Calculated properties

C2/m β-Ga2O3 with 8.33% Pb-for-Ga substitution (3.2×10²¹ dopants per cm³), ordered array of neutral impurities, 6 nearest-neighbor O, pure host's r2SCAN lattice, local symmetry Cs, spin-orbit coupling neglected; r²SCAN (remark: not checked against measurements); calculated host bandgap before doping: 2.965 eV
the reaction N2H4* → 2 NH2* on Ir(111) precovered with 7.8 CO per nm², 1.03 nm² cell; harmonic transition-state theory on r2SCAN+rVV10//rev-vdW-DF2 (remark: the same calculation in rev-vdW-DF2 missed its lab check on clean surfaces' barriers; the layer rearranges into a higher form than its reference, and a lower one may exist; the saddle is mainly another motion than the bond's breaking); 200 °C forward rate constant, log10(k/s⁻¹): 7.7; 300 °C forward rate constant, log10(k/s⁻¹): 8.8; 400 °C forward rate constant, log10(k/s⁻¹): 9.6; log10 of the reverse reaction rate per site in s⁻¹ at unit coverages and 300 °C: 0.5
the second transition state in the aqueous cleavage of the Si-Si bond of Si(OH)-Si at a corner of a ten-atom cage cut from silicon and capped with H, as on a (111) face (a cluster model of silicon) by OH⁻, 3 further explicit waters, etchant at 1 mol/L, associative path; at this point: Si-Si breaks and H transfer; ωB97M-V/SMD//B3LYP-D4; intrinsic atomic orbital (IAO) charge on the Si center: 1.10 e; IAO charge on the leaving Si: -0.08 e
decomposition of Al(C2H5)2(Cp)* into Al(C2H5)(Cp)* and C2H5* on Al/Ni-terminated NiAl(110); optB88-vdW//rev-vdW-DF2 (remark: the same calculation in rev-vdW-DF2 missed its lab check; an adsorbate's ring lies on the surface, and has nearly left its metal); activation energy from the adsorbed reactant: 0.12 eV
indium zinc oxide (amorphous, 1 In per 3 Zn), O atom (bonded to 2 In and 1 Zn; 3.91 Å from the defect) at interstitial H (charge -1; as a hydroxyl; nearest metals Zn at 2.5 Å, In at 2.5 Å, Zn at 2.6 Å, In at 2.7 Å and Zn at 2.7 Å); r²SCAN (remark: not checked against measurements; a learned potential made the glass; it may ionize in a larger cell; metals trap two of the electrons, and in HSE06 such forms are almost never as stable as charge +1; without the cell's charged background, about 0.2 eV higher per unit of positive charge; with the core hole its sign may differ); ΔEB(O 1s, initial state) with respect to the pristine-film O average: -0.28 eV; change in the atom's initial-state O 1s binding energy on introducing the defect: 0.00 eV
TaF5 adsorbed on Al-terminated Al3Ta(110) precovered with 17.2 Al per nm², 1.4 nm² cell; rev-vdW-DF2; shortest Ta–Al bond length between adsorbate and surface: 2.89 Å; shortest F–Al bond length between adsorbate and surface: 1.82 Å; largest Ta-F bond length inside the adsorbate: 2.13 Å
XeF2 adsorbed on the hydroxylated (0001) surface of wurtzite ZnO with 5.6 bridging OH per nm², molecularly adsorbed at 0.92 per nm²; rev-vdW-DF2//r2SCAN+rVV10 (remark: not checked against measurements; the slab has an unscreened polarization field; at best metastable, as a reacted form is lower in r2SCAN+rVV10); E_slab+ads − E_slab − E_ads,free: -0.38 eV
indium gallium oxide (amorphous, 1 In per 1 Ga), In atom (bonded to 6 O; 2.66 Å from the defect) at an O vacancy (charge +2; the missing O was bonded to 3 In; nearest metals In at 2.7 Å, In at 2.7 Å, Ga at 2.8 Å, In at 2.9 Å and In at 3.2 Å); r²SCAN (remark: such values missed their lab check, which had only other elements; a learned potential made the glass); nuclear quadrupole interaction constant C_Q(¹¹⁵In): -386 MHz; electric-field-gradient (EFG) asymmetry η: 0.86
unpassivated (110) face of rutile-structured SnO2, ordered monolayer of the thiol C11H24OS (R-SH → RS* + H*, R = 11-hydroxyundecyl, H* on a surface anion); optB88-vdW on rev-vdW-DF2 geometries (remark: not checked against measurements; sensitive to the slab's thickness; a small difference, which magnifies errors); differential reaction energy per molecule from 2.33 to 3.11 molecules/nm² (negative = favorable): -3.1 eV; differential reaction energy per molecule from 3.11 to 4.66 molecules/nm² (negative = favorable): -1.4 eV
rock salt AlN with Ga on 8.33% of the cation sites and Lu on 8.33% of the cation sites, stress-free, one quasi-random Al40Ga4Lu4N48 cell; GGA-PBEsol (remark: not checked against measurements); lattice parameter a: 4.136 Å
amorphous In-Ga oxide (In:Ga = 2:1), O atom (neighbours Ga at 1.91 Å (which has 5 O), In at 2.04 Å (5 O), In at 2.07 Å (5 O); 3.92 Å from the defect) at an O vacancy (charge +2; the missing O was bonded to 3 In and 1 Ga; nearest metals Ga at 1.8 Å, In at 2.1 Å, In at 2.1 Å, In at 2.6 Å and Ga at 3.8 Å); HSE06 ΔSCF on r2SCAN geometries (remark: not checked against measurements; a learned potential made the glass; includes a lasting rearrangement of the glass; without the cell's charged background, about 0.2 eV higher per unit of positive charge); O 1s chemical shift in binding energy, referenced to the average of all O sites in the defect-free film: -0.08 eV
bare TiN(100), N atom (in C10H24N3W; bonded to C and W, and to Ti of the surface) of the adsorbed product of the step W(NtBu)2(NMe2)2 → W(NtBu)2(NMe2)* + NMe2*, coverage 0.86 per nm²; r2SCAN ΔSCF on r2SCAN+rVV10 geometries (remark: its lab check passed, but had no case like this; the product may have lower forms); N 1s core-level binding energy relative to EF (calibrated against one experimental peak): 397.47 eV; N 1s relative binding energy (substrate line set to zero): 0.25 eV; initial-state N 1s chemical shift referenced to the substrate signal: 0.12 eV; screening component of the substrate-referenced nitrogen 1s binding-energy shift: 0.13 eV
solid Ru(C7H9O2)3 (C7H9O2 has SMILES CC(=O)C1=C([O-])CCC1), P21/c molecular solid, 4 f.u. in each primitive cell, hypothetical packing borrowed from the analogous aluminum compound; rev-vdW-DF2; density: 1.664 g/cm^3; length of the unique-axis lattice vector: 15.565 Å
IrF6 adsorbed on Al/Ir-terminated IrAl(110) precovered with 2.9 CH3CH(CH2)CH3 per nm², 1.02 nm² cell; rev-vdW-DF2; shortest bond between an Ir atom of the adsorbate and an Ir atom of the surface: 2.85 Å; shortest F–Al bond length between adsorbate and surface: 1.77 Å; largest Ir-F bond length inside the adsorbate: 2.29 Å
amorphous In-Ga-Zn-O (In:Ga:Zn = 1:3:6), O atom (bonded to 1 Ga and 2 Zn at 1.83 to 1.93 Å), melt-quench model no. 8, without defects; r²SCAN (remark: such values missed their lab check; a learned potential made the glass); ¹⁷O quadrupole coupling constant (C_Q): 4.21 MHz; electric-field-gradient (EFG) asymmetry η: 0.66
O dangling bond with three Hf back bonds close to the interface of amorphous HfO2 on monolayer MoS2, 1.8 Å into the amorphous HfO2 from interface 1, total charge 0, reaction: O-H → bare O + H on a nearby anion; HISS + transition-state theory with a kT/h prefactor (remark: one path at one site in one model; not checked against measurements); log10(k_forward [s⁻¹]), ZPE included, at 125 °C: 5.7; log10(k_forward [s⁻¹]), ZPE included, at 400 °C: 8.9; log10(k_rev/s⁻¹) with zero-point energy correction at 125 °C: -0.5; log10(k_rev/s⁻¹) with zero-point energy correction at 400 °C: 5.2
indium gallium oxide (amorphous, 1 In per 2 Ga), In atom (bonded to 5 O; 3.50 Å from the defect) at an O vacancy (charge +2; the missing O was bonded to 3 Ga; nearest metals Ga at 1.9 Å, Ga at 2.1 Å, Ga at 2.4 Å, Ga at 3.1 Å and In at 3.3 Å); HSE06 on r2SCAN geometries (remark: such values missed their lab check, which had only other elements; a learned potential made the glass); nuclear quadrupole interaction constant C_Q(¹¹⁵In): 222 MHz
reactant complex of the gas-phase silylation Cu(dmap)2 + SiH2Cl2 → Cu(SiHCl2)(dmap) + Hdmap, doublet; Hdmap: 1-dimethylamino-2-propanol, dmap: 1-dimethylamino-2-propoxide; PW6B95-D3(BJ)//ωB97X-D3(BJ) (remark: not checked against measurements); ΔH_298 with respect to the isolated reactants: -61.1 kJ/mol
hydroxylated α-Al2O3(0001) (15.3 bridging OH/nm²), surface O atom (bonded to H and 2 Al, and to Al of the adsorbate; donating 2 H bonds to O; level with the adsorbate-free surface's top heavy atom) beside the adsorbed product of the step O-AlMe(OiPr)* + H2O2 → O-Al(OMe)(OiPr)* + H2O (earlier: AlMe2(OiPr) monomer binds at O-H and loses Me as CH4), coverage 0.73 × 10¹⁴ cm⁻²; PBEsol ΔSCF on r2SCAN+rVV10 geometries (remark: its lab check passed, but had no case like this; the product may have lower forms); O 1s BE (vs. E_vac of the adsorbate-free surface, one-point calibration to experiment): 535.79 eV; O 1s relative binding energy (substrate line set to zero): 1.45 eV
H-covered 2×2 GaN(0001) with adsorbed N adatoms, reaction NH2(g) + H* → NH3(g) (abstraction by a radical) at a surface N adatom, 1.05 nm² simulation cell; RPBE//r2SCAN+rVV10 (remark: r2SCAN+rVV10 missed its lab check on barriers; the products lie above the transition state; the saddle covers only part of the step; the saddle may be that of another motion; the surface has already gained unpaired spins); energetic span of the reaction path, desorption included (largest rise from any state to a later one): 1.08 eV
indium zinc oxide (amorphous, 5 In per 1 Zn), O atom (neighbours In at 2.07 Å (which has 5 O), In at 2.15 Å (6 O), In at 2.18 Å (6 O); 2.62 Å from the defect) at an O vacancy holding one H (charge -1; as H on metal; the missing O was bonded to 4 In; nearest metals In at 1.7 Å, In at 2.4 Å, In at 2.4 Å, In at 2.8 Å and Zn at 3.4 Å); r2SCAN ΔSCF (remark: not checked against measurements; a learned potential made the glass; metals trap two of the electrons, and in HSE06 such forms are almost never as stable as charge +1; without the cell's charged background, about 0.2 eV higher per unit of positive charge); O 1s chemical shift in binding energy, referenced to the average of all O sites in the defect-free film: -0.51 eV
bare 4H-SiC(11-20), intact adsorbed Hf(NMe2)4, coverage 0.93 per nm²; r2SCAN on r2SCAN+rVV10 geometries (remark: partly dissociated, with a bond stretched by over 18%); adsorbate-induced vacuum level shift relative to the adsorbate-free surface: -2.45 eV
diffusion of the Cu self-interstitial along the coincidence interface of Al-terminated θ-CuAl2(001) with Ta-terminated WC-type TaN(0001), matched at 3:15 surface cells, rotated by 15°, TaN strained by 0.1% and -3.7%; r²SCAN (remark: this method missed its lab check; an idealized interface; a path might leave an antisite behind; may depend on the cell's width); Em along [010]: 1.00 eV; Em along [-100]: 1.00 eV; lowest activation energy for migration along the boundary minus that in the bulk: 0.26 eV; migration barrier in the easiest direction minus the bulk's, plus the segregation energy: -1.19 eV
HfZrO4 (Pc), F on O's site next to Y on Zr's site, polar orthorhombic phase, Hf and Zr in alternate (001) planes, charge -1, spin 1/2, on the O site with 1 Hf and 2 Zr at a mean 2.11 Å, about C1 symmetry, nucleus: Zr with 7 O at 2.07 to 2.22 Å, 3.33 Å from the atom with the most spin; PBEsol on HSE06 geometries (remark: hardly checked against measurements for such a metal; this charge is never the stable one; the orbital term is left out, and may be large; the isotropic part lacks core polarization); axial hyperfine parameter b of ⁹¹Zr (defined by A∥ = a + 2b): -4.47 MHz
adsorbate-free Pd(111) surface, ordered monolayer of the amine C10H6F17N (R-NH2 → RNH2*, R = 1H,1H,2H,2H-perfluorodecyl), Γ = 2.54 molecules nm⁻², 1/cell; rev-vdW-DF2 (remark: this kind of calculation missed its lab check; r2SCAN+rVV10's magnetism here may be an artefact); monolayer height, measured from the uncoated surface's highest atom to the molecules' highest atom with H omitted: 11.2 Å
a-HfO2 on monolayer WS2, O vacancy (charge +1; spin moment 1 μB; 3.2 Å into the amorphous HfO2 from the interface; nearest its centre are Hf at 1.9 Å, Hf at 2.0 Å and O at 2.4 Å) in a stack; PBEsol on HSE06+D3(BJ) geometries (remark: atoms' shifts narrowly missed their lab check; one small model of the interface); initial-state contribution to the defect-induced O 1s binding-energy shift of an atom 3.0 Å from the defect's center: 0.27 eV; initial-state contribution to the defect-induced O 1s binding-energy shift of an atom 3.2 Å from the defect's center: 0.25 eV; initial-state contribution to the defect-induced Hf 4f binding-energy shift of an atom 3.2 Å from the defect's center: 0.17 eV; defect-induced O 1s core-level binding energy shift (initial-state approximation, mean of 2 atoms at 3.3 Å from the defect centre): 0.16 eV; initial-state contribution to the defect-induced O 1s binding-energy shift of an atom 3.4 Å from the defect's center: 0.25 eV; initial-state contribution to the defect-induced Hf 4f binding-energy shift of an atom 3.5 Å from the defect's center: 0.20 eV
antipolar orthorhombic Pbca ZrO2, in-plane cell vectors of the polar phase's (101) plane scaled by -3% biaxial strain, own orientation of lowest energy; r2SCAN+rVV10 (remark: not checked against measurements); min(apc, bpc, cpc): 4.909 Å; length of the middle pseudocubic axis: 5.066 Å; long-axis lattice parameter of the pseudocubic cell: 5.256 Å
single C atom on free-standing monolayer h-BN with a four-atom hole (one N and its three neighbours) whose 6 edge atoms are each terminated by one H; r2SCAN+rVV10 (remark: r2SCAN+rVV10 missed the one such barrier measured; the atom falls into the opening, which then holds it; a hop in from further out wasn't calculated; leaving the opening costs more); ΔE‡ for passage through the sheet (from the landing site): 0.00 eV
the aqueous cleavage of the Zn-O bond of Zn(OH)(H2O)2-OZn(OH)(H2O)2 (a cluster model of an oxide of In, Ga, Zn or Sn, such as IGZO or ITO) by H2SO4, 3 further explicit waters, etchant at 1 mol/L, its parts already together, a path on which the metal first binds the new group; ωB97M-V/SMD//B3LYP-D4 (remark: this method missed its lab check; the change with temperature is unreliable; the metal has fewer neighbors than in many solids, so may react far more easily than its film; the metal may hold too few waters; ωB97M-V's barriers on metals are below measured ones; forms with a further bridge, which can be much lower, were left out); overall free-energy barrier ΔG‡ (80 °C, largest climb from the reactants or any earlier minimum): 35.0 kJ/mol; common logarithm of the transition-state theory (TST) rate per bond per second with 1 molar pre-associated etchant at 80 °C: 7.7
α-cristobalite SiO2(101) surface with 4.9 single silanol groups per nm², band of the bend of OH bonded to Si (mixed with the Si-O stretch of OH bonded to Si; one mode per cell) at the reacting site before the step O-MoCl4* + N2H4 → O-MoCl3(NHNH2)* + HCl (earlier: MoCl5 binds at O-H and loses Cl as HCl), slab model with a cell area of 1.6 nm²; r2SCAN+rVV10 (remark: not checked against measurements); integrated IR absorption intensity per cell, polarised along the surface normal: 5.4 km/mol
Si–O bond cleavage by aqueous H2F3⁻ in the low-k organosilicate cluster model Si(CH3)(OH)2-OSi(OH)3, 3 additional explicit water molecules, 1 M etchant, associative mechanism; ωB97M-V/SMD//B3LYP-D4 (remark: this method missed its lab check; the change with temperature is unreliable); overall free-energy barrier ΔG‡ (80 °C, largest climb from the reactants or any earlier minimum): 73.8 kJ/mol; lg(k/s⁻¹) per bond from Eyring theory at 80 °C and c(etchant) = 1 mol/L: 2.0
otherwise uncovered germanium (001) surface with 2×1 periodicity, reaction I* + H* → HI(g) (recombinative desorption) at the two atoms of one dimer (Ge-I and Sn-H), 2.56 nm² simulation cell; transition-state theory on rev-vdW-DF2//r2SCAN+rVV10 (remark: r2SCAN+rVV10 missed its lab check on barriers; the products lie above the transition state); log10[k(300 °C)/s⁻¹]: 3.2; log10[k(400 °C)/s⁻¹]: 4.7; log10[k(500 °C)/s⁻¹]: 5.8